Simulation summary

## La₂SnO₂S₃ in Pnma, conduction electrons
r2SCAN+SOC results
Seebeck coefficient (1e+18 cm⁻³ doping, 300 K): -419 uV/K
Seebeck coefficient (1e+19 cm⁻³ doping, 300 K): -228 uV/K
Seebeck coefficient (1e+20 cm⁻³ doping, 300 K): -75 uV/K
Seebeck coefficient (1e+21 cm⁻³ doping, 300 K): -49 uV/K